Computed values

r2SCAN run on CaMg3Ag4 (P4/mmm) finished: average imaginary part of the interband relative permittivity (800–2500 nm) = 34